* scandium niobium silicide (Sc<sub>2</sub>Nb<sub>3</sub>Si<sub>4</sub>) (space group P2<sub>1</sub>/c): r2SCAN meta-GGA ω<sub>p</sub> 2.43 eV, RMS Fermi velocity 3.00 ×10⁵ m/s, interconnect figure of merit ρλ 26.6 ×10⁻¹⁶ Ω m², ħω_p,min 2.22 eV, maximum Drude plasma frequency 2.66 eV, ρ × λ (best axis) 22.6 ×10⁻¹⁶ Ω m²
* cesium copper selenide (Cs<sub>2</sub>Cu<sub>5</sub>Se<sub>4</sub>) (space group Cmcm): r2SCAN meta-GGA ω<sub>p</sub> 1.64 eV, RMS Fermi velocity 2.47 ×10⁵ m/s, interconnect figure of merit ρλ 50.2 ×10⁻¹⁶ Ω m², ħω_p,min 0.32 eV, maximum Drude plasma frequency 2.73 eV, ρ × λ (best axis) 19.4 ×10⁻¹⁶ Ω m²
* molybdenum platinum germanide (MoPt<sub>2</sub>Ge<sub>3</sub>) (space group Pmc2<sub>1</sub>): r2SCAN meta-GGA ω<sub>p</sub> 3.40 eV, RMS Fermi velocity 5.77 ×10⁵ m/s, interconnect figure of merit ρλ 25.7 ×10⁻¹⁶ Ω m², ħω_p,min 2.46 eV, maximum Drude plasma frequency 3.96 eV, ρ × λ (best axis) 20.7 ×10⁻¹⁶ Ω m²
* barium iridium silicide (BaIr<sub>2</sub>Si<sub>2</sub>) (space group Fddd): r2SCAN meta-GGA ω<sub>p</sub> 2.80 eV, RMS Fermi velocity 3.35 ×10⁵ m/s, interconnect figure of merit ρλ 25.5 ×10⁻¹⁶ Ω m², ħω_p,min 2.70 eV, maximum Drude plasma frequency 2.90 eV, ρ × λ (best axis) 20.0 ×10⁻¹⁶ Ω m²
* Ti8Ga4CN3 (space group P-3m1): r2SCAN meta-GGA ω<sub>p</sub> 3.00 eV, RMS Fermi velocity 3.26 ×10⁵ m/s, interconnect figure of merit ρλ 20.6 ×10⁻¹⁶ Ω m², ħω_p,min 2.46 eV, maximum Drude plasma frequency 3.24 eV, ρ × λ (best axis) 17.6 ×10⁻¹⁶ Ω m²
* intermetallic AgGaAl<sub>4</sub> (space group P2/c): r2SCAN meta-GGA ω<sub>p</sub> 8.01 eV, RMS Fermi velocity 11.0 ×10⁵ m/s, interconnect figure of merit ρλ 9.06 ×10⁻¹⁶ Ω m², ħω_p,min 7.16 eV, maximum Drude plasma frequency 8.47 eV, ρ × λ (best axis) 8.28 ×10⁻¹⁶ Ω m²
* nickel tin boride (Ni<sub>5</sub>SnB) (space group P4/mmm): r2SCAN meta-GGA ω<sub>p</sub> 3.61 eV, RMS Fermi velocity 2.88 ×10⁵ m/s, interconnect figure of merit ρλ 12.3 ×10⁻¹⁶ Ω m², current spin polarisation P -5 %
* Sr2Zn2Ge (space group C2/m): r2SCAN meta-GGA ω<sub>p</sub> 2.22 eV, RMS Fermi velocity 3.79 ×10⁵ m/s, interconnect figure of merit ρλ 40.6 ×10⁻¹⁶ Ω m², ħω_p,min 1.74 eV, maximum Drude plasma frequency 2.74 eV, ρ × λ (best axis) 28.3 ×10⁻¹⁶ Ω m²
* intermetallic Pt<sub>3</sub>ZnAl<sub>2</sub> (space group P4/mmm): r2SCAN meta-GGA ω<sub>p</sub> 6.86 eV, RMS Fermi velocity 8.35 ×10⁵ m/s, interconnect figure of merit ρλ 10.8 ×10⁻¹⁶ Ω m², ħω_p,min 5.54 eV, maximum Drude plasma frequency 8.93 eV, ρ × λ (best axis) 7.64 ×10⁻¹⁶ Ω m²
* intermetallic ScPt<sub>5</sub> (space group Cmmm): r2SCAN meta-GGA ω<sub>p</sub> 4.70 eV, RMS Fermi velocity 3.61 ×10⁵ m/s, interconnect figure of merit ρλ 9.90 ×10⁻¹⁶ Ω m², ħω_p,min 3.92 eV, maximum Drude plasma frequency 5.05 eV, ρ × λ (best axis) 8.81 ×10⁻¹⁶ Ω m²
* intermetallic YNi<sub>4</sub>Rh<sub>2</sub> (space group I4/mmm): r2SCAN meta-GGA ω<sub>p</sub> 3.58 eV, RMS Fermi velocity 2.90 ×10⁵ m/s, interconnect figure of merit ρλ 12.6 ×10⁻¹⁶ Ω m², ħω_p,min 2.74 eV, maximum Drude plasma frequency 4.85 eV, ρ × λ (best axis) 8.06 ×10⁻¹⁶ Ω m²
* vanadium nickel phosphide (VNi<sub>2</sub>P<sub>3</sub>) (space group Pmc2<sub>1</sub>): r2SCAN meta-GGA ω<sub>p</sub> 3.06 eV, RMS Fermi velocity 3.09 ×10⁵ m/s, interconnect figure of merit ρλ 17.8 ×10⁻¹⁶ Ω m², ħω_p,min 2.60 eV, maximum Drude plasma frequency 3.31 eV, ρ × λ (best axis) 15.3 ×10⁻¹⁶ Ω m²
* Ba5Ag2N (space group Fmmm): r2SCAN+rVV10 ω<sub>p</sub> 2.23 eV, RMS Fermi velocity 3.25 ×10⁵ m/s, interconnect figure of merit ρλ 34.2 ×10⁻¹⁶ Ω m², ħω_p,min 1.73 eV, maximum Drude plasma frequency 2.86 eV, ρ × λ (best axis) 21.6 ×10⁻¹⁶ Ω m²
* intermetallic Sc<sub>3</sub>Ag<sub>4</sub>Zn<sub>4</sub> (space group Immm): r2SCAN meta-GGA ω<sub>p</sub> 3.99 eV, RMS Fermi velocity 4.36 ×10⁵ m/s, interconnect figure of merit ρλ 14.8 ×10⁻¹⁶ Ω m², ħω_p,min 2.61 eV, maximum Drude plasma frequency 4.94 eV, ρ × λ (best axis) 10.8 ×10⁻¹⁶ Ω m²
* calcium cobalt tantalum nitride (CaCoTa<sub>2</sub>N<sub>4</sub>) (space group Cmcm): r2SCAN meta-GGA ω<sub>p</sub> 0.65 eV, RMS Fermi velocity 2.03 ×10⁵ m/s, interconnect figure of merit ρλ 263 ×10⁻¹⁶ Ω m², ħω_p,min 0.28 eV, maximum Drude plasma frequency 0.98 eV, ρ × λ (best axis) 121 ×10⁻¹⁶ Ω m²
* gold aluminum silicide (Au<sub>8</sub>Al<sub>2</sub>Si) (space group Immm): r2SCAN meta-GGA ω<sub>p</sub> 6.18 eV, RMS Fermi velocity 9.96 ×10⁵ m/s, interconnect figure of merit ρλ 13.3 ×10⁻¹⁶ Ω m², ħω_p,min 5.31 eV, maximum Drude plasma frequency 6.84 eV, ρ × λ (best axis) 11.1 ×10⁻¹⁶ Ω m²